Calculated properties

Compound, Space group, System, Functional, Result
beta-Nb2C, -, -, MS1, average DOS within approximately ±0.2 eV of the Fermi level 0.430 states/eV per atom; relative energy vs. the P-3m1 polymorph -3.22 meV/atom
TaIrGe, P-6m2, -, vdW-DF-cx, average DOS within approximately ±0.2 eV of the Fermi level 0.279 states/eV per atom
InGa3N3As, Cm, -, DFT-LDA, average DOS within approximately ±0.2 eV of the Fermi level 0.061 states/eV per atom
AgCuN2, C2/m, -, AM05, average DOS within approximately ±0.2 eV of the Fermi level 0.528 states/eV per atom; Fermi-surface average of v_F 3.433 10⁵ m/s
AlAgTaTi, "Pmmm, no. 47", -, HISS, average DOS within approximately ±0.2 eV of the Fermi level 0.511 states/eV per atom; Fermi-surface average of v_F 5.151 10⁵ m/s
CuCo2Hf, "P4/mmm, no. 123", -, r2SCAN+SOC, average DOS within approximately ±0.2 eV of the Fermi level 0.424 states/eV per atom; max. atomic spin moment m_s 0.705 μ_B; largest magnitude of the atomic orbital moment μ_L 0.030 μ_B
Sc2TiN3, I4/mmm, -, MN15-L, average DOS within approximately ±0.2 eV of the Fermi level 0.197 states/eV per atom
CuSn2Sb, R-3m, on the lattice of AuSn2Sb, DFT (PBEsol), "average DOS within approximately ±0.2 eV of the Fermi level 0.524 states/eV per atom; Fermi-surface average of v_F 8.689 10⁵ m/s; ħω_p (directional average) 7.743 eV; c-axis Drude plasma frequency 8.625 eV; product of resistivity and electron mean free path, averaged over directions 8.957 10⁻¹⁶ Ω m²; (ρλ)_ab 9.732 10⁻¹⁶ Ω m²"
AuZr2Mg, "P4mm, no. 99", on the lattice of MgZr2Rh, rSCAN, average DOS within approximately ±0.2 eV of the Fermi level 0.486 states/eV per atom; Fermi-surface average of v_F 4.270 10⁵ m/s
β-Nb2N, "P-31m, no. 162", -, DFT-LDA, average DOS within approximately ±0.2 eV of the Fermi level 0.404 states/eV per atom
InAg5Ge, "P4/mmm, no. 123", -, hybrid DFT (HSE06), average DOS within approximately ±0.2 eV of the Fermi level 0.257 states/eV per atom
GaCu5, "Cmmm, no. 65", +1% biaxial strain in the (001) plane, DFT-LDA, average DOS within approximately ±0.2 eV of the Fermi level 0.313 states/eV per atom